First-principles data

Crystal; Symmetry; Functional; a-axis refractive index at 589 nm; n_b(589 nm); Refractive index at 589 nm for light polarized along c
orthorhombic Bi₃TaO₇; C222₁; r2SCAN shifted to the HSE06 gap; 2.49; 2.52; 2.47